Q: What does PBEsol give for GaAl6P7 (No. 119) (remark: without LO-TO splitting)?
A: The top optical phonon is 481 cm⁻¹.

Q: What does HSE06 give for LiRuF6 (No. 149) (+3% biaxial strain in (11-20), no Poisson relaxation) (remark: without LO-TO splitting)?
A: The top optical phonon is 667 cm⁻¹.